amorphous ternary oxide containing indium and gallium in a mole ratio of 1 to 1, Ga atom (bonded to 4 O; 3.77 Å from the defect) at an O vacancy holding two H (charge 0; as two H on metals; the missing O was bonded to 1 In and 2 Ga; nearest metals Ga at 1.9 Å, Ga at 2.0 Å, In at 2.2 Å, In at 3.5 Å and Ga at 3.7 Å) | r2SCAN (remark: not checked against measurements; a learned potential made the glass; with the core hole its sign may differ) | initial-state Ga 1s core-level shift (CLS) from the mean Ga binding energy in the defect-free film: -0.08 eV | initial-state Ga 1s core-level binding energy shift relative to the same atom in the defect-free structure: -0.06 eV
the gas-phase reaction Sr(NMe2)2 → SrH(NMe2) + MeN=CH2 | r²SCAN-D4//PBE0-D3(BJ) (remark: not checked against measurements; the saddle lies below the separated products) | one-step enthalpic barrier at 298 K: 93.1 kJ mol⁻¹
amorphous SiO2 with 4.1 OH per nm², reaction OH* + PhSH → SPh* + H2O (PhSH = benzenethiol), 1.45 nm² cell | HSE06-D3(BJ)//r²SCAN+rVV10 (remark: not checked against measurements; one patch of a glass that a learned potential made; the slab has a lower form) | reaction energy to the adsorbed products, relative to the separated reactants: -0.16 eV | overall energy change of reaction from isolated reactants to isolated products: 0.05 eV | by-product desorption energy: 0.21 eV
short-circuited W(110)/Hf0.5Zr0.5O2(001)/W(110) capacitor with a polar Pca2_1 film, single-domain ordered-alloy slab with 10 cation planes, bcc tungsten strained to fit it, atomically abrupt interfaces, polarization measured from the cubic fluorite structure | RPBE on r²SCAN+rVV10 geometries (remark: the same calculation in r2SCAN+rVV10 missed its lab check; includes any change in the interface's bonding) | ΔΦB for electrons (P away from electrode − P toward electrode): -0.34 eV